{"formula": "V (vanadium)", "case": "slab cut parallel to the (111) plane, approximately 8 Å thick", "xc": "DFT-PBEsol", "density of states within about 0.2 eV of the Fermi level [states/eV per atom]": 1.492}
{"formula": "fcc cobalt (111) surface", "case": "6.0 Å thick layer", "xc": "DFT-PBEsol", "density of states within about 0.2 eV of the Fermi level [states/eV per atom]": 1.297, "spin polarisation near the Fermi level [%]": -77.89, "largest spin moment on one atom [μB]": 1.732, "orbital moment of the most magnetic element [μB]": 0.077}
{"formula": "ScNbGe (scandium niobium germanide)", "case": "slab cut parallel to the (001) plane, thickness ≈ 7 Å, indices referred to the ordered cell, As substituted for the outermost Sc", "xc": "DFT (r2SCAN)", "density of states within about 0.2 eV of the Fermi level [states/eV per atom]": 0.286}
{"formula": "PdZn3", "sg": "Pm-3m", "case": "(111) surface, 6.6 Å film", "xc": "WC", "remark": "doubtful", "density of states within about 0.2 eV of the Fermi level [states/eV per atom]": 0.417}
{"formula": "intermetallic Y4AgIn (110) surface", "sg": "P4/mmm", "case": "5.0 Å thick layer", "xc": "DFT-PBEsol", "density of states within about 0.2 eV of the Fermi level [states/eV per atom]": 1.677}
{"formula": "intermetallic Ta3W2Mo (010) surface", "sg": "Cmmm", "case": "20.3 Å thick layer", "xc": "hybrid DFT (HSE06)", "density of states within about 0.2 eV of the Fermi level [states/eV per atom]": 0.656}
{"formula": "IrRh2CoAl4", "sg": "R-3m", "case": "(11-20) surface, 6.2 Å film", "xc": "DFT-PBEsol", "remark": "doubtful", "density of states within about 0.2 eV of the Fermi level [states/eV per atom]": 0.615, "spin polarisation near the Fermi level [%]": -13.66}
{"formula": "intermetallic TaPd2Zn (110) surface", "sg": "P4/mmm", "case": "4.0 Å thick layer", "xc": "hybrid DFT (HSE06)", "density of states within about 0.2 eV of the Fermi level [states/eV per atom]": 0.520}
{"formula": "NiIn6Bi2", "sg": "P-62m", "case": "(10-10) surface, 6.9 Å film", "xc": "DFT (LDA)", "remark": "doubtful", "density of states within about 0.2 eV of the Fermi level [states/eV per atom]": 0.471}
{"formula": "intermetallic MgNiSn2", "sg": "Cmmm", "xc": "DFT (LDA)", "density of states within about 0.2 eV of the Fermi level [states/eV per atom]": 0.344, "mean Fermi velocity [10⁵ m/s]": 7.085}
{"formula": "BaIn", "sg": "Cmcm", "case": "(010) surface, 12.4 Å film", "xc": "DFT (r2SCAN)", "remark": "doubtful", "density of states within about 0.2 eV of the Fermi level [states/eV per atom]": 0.382}
{"formula": "intermetallic Nb3Rh7 (100) surface", "sg": "C2/m", "case": "13.7 Å thick layer", "xc": "OFR2", "density of states within about 0.2 eV of the Fermi level [states/eV per atom]": 0.724}
{"formula": "intermetallic Co2PdNi (11-20) surface", "sg": "P-6m2", "case": "7.7 Å thick layer", "xc": "DFT (r2SCAN)", "density of states within about 0.2 eV of the Fermi level [states/eV per atom]": 0.813, "spin polarisation near the Fermi level [%]": -68.34, "largest spin moment on one atom [μB]": 2.138}
{"formula": "intermetallic Pt4CuGa (110) surface", "sg": "C2/m", "case": "10.8 Å thick layer", "xc": "DFT (r2SCAN)", "density of states within about 0.2 eV of the Fermi level [states/eV per atom]": 0.569}
{"formula": "Pd6InBi2", "sg": "P-62m", "case": "(10-10) surface, 13.0 Å film", "xc": "DFT (r2SCAN)", "density of states within about 0.2 eV of the Fermi level [states/eV per atom]": 0.324}
{"formula": "BaAu3Ge (barium gold germanide)", "sg": "I4mm", "case": "(100) surface plane, 11.9 Å thick layer", "xc": "DFT-PBEsol", "density of states within about 0.2 eV of the Fermi level [states/eV per atom]": 0.419}
{"formula": "Hf3VAl2C2 (hafnium vanadium aluminum carbide)", "sg": "P3m1", "xc": "DFT-PBEsol", "density of states within about 0.2 eV of the Fermi level [states/eV per atom]": 0.457}
{"formula": "intermetallic LaCoZn", "sg": "P-62m", "xc": "optPBE-vdW", "density of states within about 0.2 eV of the Fermi level [states/eV per atom]": 0.685}
{"formula": "Ti2PdSi2", "sg": "P4/mbm", "case": "(100) surface, 6.2 Å film", "xc": "optB86b-vdW", "density of states within about 0.2 eV of the Fermi level [states/eV per atom]": 0.816}
{"formula": "Sc6GeS5 (010) surface", "sg": "C2/m", "case": "5.5 Å thick layer", "xc": "HSE12s", "density of states within about 0.2 eV of the Fermi level [states/eV per atom]": 0.327}
{"formula": "Sc2Zr2N3", "sg": "C2/m", "case": "(001) surface, 10.9 Å film", "xc": "DFT-PBEsol", "density of states within about 0.2 eV of the Fermi level [states/eV per atom]": 0.590}
{"formula": "intermetallic ZrAuIn (11-20) surface", "sg": "P6_3/mmc", "case": "9.6 Å thick layer", "xc": "hybrid DFT (HSE06)", "density of states within about 0.2 eV of the Fermi level [states/eV per atom]": 0.410}
{"formula": "La6Co2N (lanthanum cobalt nitride)", "sg": "C2/m", "case": "(010) surface plane, 7.7 Å thick layer", "xc": "DFT-PBEsol", "density of states within about 0.2 eV of the Fermi level [states/eV per atom]": 1.208}
{"formula": "intermetallic Ag2ZnIn (100) surface", "sg": "I4/mmm", "case": "4.1 Å thick layer", "xc": "DFT (r2SCAN)", "remark": "doubtful", "density of states within about 0.2 eV of the Fermi level [states/eV per atom]": 0.437}